Computed values

Nb₄N₃ (No. 139), platinum diffusion via vacancies, on Nb's site, paired with a vacancy of Nb / RPBE on r2SCAN geometries (remark: not checked against measurements; activation energies built on it missed their lab check) / migration barrier (within the (001) plane): 3.55 eV / upper bound on the migration barrier (in all three dimensions): 3.85 eV / top of the highest hop in which the guest moves (above the lowest guest-vacancy pair): 1.73 eV